Simulation summary

At the r2SCAN level, Al on Hf's site in a stack of monoclinic HfO2(001) between Ti3AlC(001) electrodes (2.8 Å from the electrode's outer plane at interface 1, at a site bonded to 6 O, 7.5×10¹³ per cm²) (remark: one site in one model; far spins add noise; not checked against measurements) shows an E_f(EF = electrode Fermi level) vs. fcc Al and hcp Hf of 0.85 eV.

According to HSE06, H interstitial in an electrode/dielectric/electrode stack of amorphous ZrO2 between TiN(001) (1.8 Å from the terminating plane of the electrode at interface 1, density per area 8.6×10¹³ cm⁻²) (remark: one site in one model; far spins add noise; not checked against measurements) has an E_f at the electrode's EF (H2 molecule reference) of -0.91 eV.

According to PBEsol, a vacancy on an O site in an Mo(110)/a-Al2O3/Mo(110) stack enriched by 6.2 O atoms per square nanometre (site coordinated to 1 Al and 3 Mo, 1.2 Å from the electrode's surface plane at interface 1, 8.9×10¹³ cm⁻²) (remark: one site in one model; not checked against measurements) has an E_f at the electrode's EF (O2 molecule reference) of 3.84 eV, an energy to transfer this site's O into an inner interstitial site of the electrode (negative if energetically favourable) of 2.65 eV and an energy to move O from this site to the nearer interface (negative if favorable) of -0.87 eV.

At the LAK level, H interstitial in a TiN(001)/monoclinic HfO2(010)/TiN(001) stack containing 3.7 additional O per nm² (2.7 Å deep in the electrode from interface 1, areal density 9.4×10¹³ cm⁻²) (remark: one site in one model; not checked against measurements) shows an E_f at the electrode's EF (H2 molecule reference) of 2.45 eV.

According to PBEsol, O_i defect in a TaN(001)/a-HfO2/TaN(001) capacitor stack with an added O areal density of 4.8 nm⁻² (1.9 Å from the terminating plane of the electrode at interface 2, density per area 8.0×10¹³ cm⁻²) (remark: one site in one model; includes a wider rearrangement of the stack; not checked against measurements) has an E_f at the electrode's EF (O2 molecule reference) of -2.49 eV.

According to HSE06, the Al_N defect in a TiN(111)/orthorhombic Hf0.5Zr0.5O2/TiN(111) capacitor (electrode termination layer at interface 1, number of Ti neighbours = 6, sheet density 6.3×10¹³/cm²) (remark: one site in one model; the defect moves or rebonds away from this site; includes another atom's leaving its site; includes a wider rearrangement of the stack; includes a false magnetism of the electrode; far spins add noise; a hybrid's energy for a metal is a doubtful reference; not checked against measurements) has a formation energy at the electrode's Fermi level (against fcc Al and N2 molecules) of 5.48 eV.

At the LAK level, N interstitial in an electrode/dielectric/electrode stack of amorphous Al2O3 between TiN(001) (1.7 Å from the terminating plane of the electrode at interface 1, density per area 8.6×10¹³ cm⁻²) (remark: one site in one model; includes a wider rearrangement of the stack; not checked against measurements) shows an E_f at the electrode's EF (N2 molecule reference) of 0.60 eV.

According to HSE06, N in place of O in the a-HfO2 stack between W(110) electrodes, with an added 6.2 O/nm² (site coordinated to 1 Hf and 2 W, 1.3 Å from the electrode's surface plane at interface 1, 8.8×10¹³ cm⁻²) (remark: one site in one model; not checked against measurements) has a formation energy at the Fermi energy of the electrode, using N2 and O2 molecules as chemical potential references of 1.93 eV.

According to PBEsol, interstitial O in a stack of monoclinic HfO2(010) between Mo(110) electrodes (1.5 Å from the electrode's outer plane at interface 1, 9.4×10¹³ per cm²) (remark: one site in one model; not checked against measurements) has an E_f at the electrode's EF (O2 molecule reference) of -4.49 eV.

At the PBEsol level, O interstitial in an Pt(111)-electroded amorphous SiO2 stack (3.9 Å deep in the electrode from interface 1, areal density 9.9×10¹³ cm⁻²) (remark: one site in one model; includes a wider rearrangement of the stack; not checked against measurements) shows an E_f at the electrode's EF (O2 molecule reference) of 1.01 eV.

At the r2SCAN level, interstitial O in a stack of a-SiO2 between Mo(110) electrodes, O-enriched by 1.8 per nm² (3.3 Å deep in the electrode from interface 1, areal density 8.9×10¹³ cm⁻²) (remark: one site in one model; includes a wider rearrangement of the stack; not checked against measurements) shows an E_f at the electrode's EF (O2 molecule reference) of -0.97 eV.